DFT results

Janus PtSSe (P3m1), free-standing 2D crystal, 4 monolayers / PBE+D3(BJ) / mean nearest-neighbor separation 2.448 Å / geometric thickness (center to center of the outermost atoms) 16.86 Å / mean interlayer d-spacing 4.776 Å
MoW3Te8, free-standing 2D crystal / revPBE / average DOS within approximately ±0.4 eV of the Fermi level 0.233 states/eV per atom